Crystal; Symmetry; Method; Remark; Formation energy referenced to the R3 phases of LiNaPb2Cl6 and LiNaPb2Br6 [meV/atom]
LiNaPb2Br5Cl; P1; rev-vdW-DF2; doubtful: it includes the strain energy of another functional's geometry; 0.914